DFT results

PbSrSbBr [R3m, no. 160]
functional: MS0
hole mass (harmonic mean over directions): 0.497 m_e
median energy of the optical transitions: 3.494 eV

CaNi2AlGa [I-4m2, no. 119]
functional: r2SCAN meta-GGA
formation energy: -0.40 eV/atom

Ba3Au4In2 [C2/m, no. 12]
functional: PET-OMAD-S (machine-learned potential)
shear modulus (Hill average): 15.11 GPa
Young's modulus (Hill average): 40.88 GPa
Poisson's ratio (Hill average): 0.353
longitudinal speed of sound in a polycrystal: 2.666 km/s
transverse speed of sound in a polycrystal: 1.270 km/s
elastic Debye temperature: 139.8 K

Mn8Sn [I4/mmm, no. 139], ε_[001] = -1%, uniaxial
functional: PET-OMat-S (machine-learned potential)
volume: 11.9 Å³/atom